## Ti [Pm-3n]
GGA-PBEsol results
net magnetization: 0.36 Bohr magnetons per atom

## Ba4PtPd [C2/m]
GGA-PBEsol results
average volume per atom: 42.9 A^3/atom

## LaNiGe3 [I4mm]
r²SCAN results
DOS near EF (about ±0.2 eV): 0.232 states/eV per atom

## moissanite-6H (silicon carbide), (10-10) in-plane biaxial strain of +1%
GGA-PBEsol results
energy difference ΔE with respect to the unstrained lattice: 3.472 meV atom⁻¹
avg. in-plane stress (+ = tension): 5.300 GPa

## TiMo3 [P4/mmm]
PET-OMAD-S (machine-learned potential) results
relative energy E_rel (reference: Immm structure): 36.80 meV atom⁻¹

## Sr2PtPd3 [R-3m]
r²SCAN results
ΔHf: -0.75 eV/atom

## CsLuRuH6 [F-43m]
GGA-PBEsol results
lowest zone-center optical phonon frequency (negative if imaginary): -215.0 1/cm
average electronic part of the relative permittivity: 5.970
zero-frequency electronic refractive index (directional average): 2.443
ne − no: 0.000

## Al2N [R-3m]
rVV10 results
ΔHf: -0.56 eV/atom

## ordered Ba0.5Sr0.5GeO3 [Fm-3m]
HISS results
calculated direct gap Eg,dir: 2.521 eV

## Hg6S2Te3Se [Cm]
PET-MAD-S 1.6 (machine-learned potential) results
remark: without LO-TO splitting
highest Γ-point phonon frequency: 240 1/cm

## Au2C [P63/mmc], fixed Au2B cell
GGA-PBEsol results
remark: without LO-TO splitting
highest Γ-point phonon frequency: 266 1/cm

## MgAgGaSe2S [P1]
HSE06 results
calculated direct gap Eg,dir: 1.654 eV